Computed values

Ag2MgGeS4 (I-4), missing Ge atom (v_Ge) by r²SCAN with HSE06 band edges -> double donor level (+/2+) above Ev 0.83 eV, double donor level (+/2+) below Ec 1.60 eV
AgIn2PSe2 (I-4m2, #119), Sm dopant on an Ag site by r²SCAN+rVV10 with HSE06 band edges (remark: further charges may be stable; 4f levels left out) -> double donor level (+/2+) above Ev 0.82 eV, double donor level (+/2+) below Ec 0.04 eV, donor level (0/+) above Ev 0.85 eV, donor level (0/+) below Ec 0.01 eV
BeCN2 (I-4m2), Be vacancy by HSE06 (remark: further charges may be stable) -> double acceptor level (2−/−) above Ev 1.65 eV, double acceptor level (2−/−) below Ec 3.36 eV
rhombohedral lanthanum aluminium oxide (R-3c), interstitial La (La_i) by HSE06 -> triple donor level (2+/3+) above Ev 4.01 eV, triple donor level (2+/3+) below Ec 1.43 eV, transition level (0/2+) above Ev 4.88 eV, transition level (0/2+) below Ec 0.55 eV
ferroelectric orthorhombic zirconium(IV) oxide, Ga substituting for Zr (Ga_Zr) by DD-RSH-CAM (remark: further charges may be stable) -> transition level (−/+) above Ev 1.92 eV, transition level (−/+) below Ec 4.52 eV
In2AsP (P-4m2), O substituting for P (O_P) by r²SCAN+rVV10 with HSE06 band edges -> donor level (0/+) above Ev 0.80 eV, donor level (0/+) below Ec 0.08 eV
barium metaantimonate (P-31m), interstitial Sb (Sb_i) by r²SCAN with HSE06 band edges (remark: further charges may be stable) -> transition level (3+/5+) above Ev 1.69 eV, transition level (3+/5+) below Ec 3.14 eV, triple donor level (2+/3+) above Ev 3.00 eV, triple donor level (2+/3+) below Ec 1.83 eV, double donor level (+/2+) above Ev 3.21 eV, double donor level (+/2+) below Ec 1.61 eV
GaTeCl (Pnnm), Mg on Ga's site by r²SCAN+rVV10 with HSE06 band edges (remark: further charges may be stable) -> acceptor level (−/0) above Ev 0.94 eV, acceptor level (−/0) below Ec 2.09 eV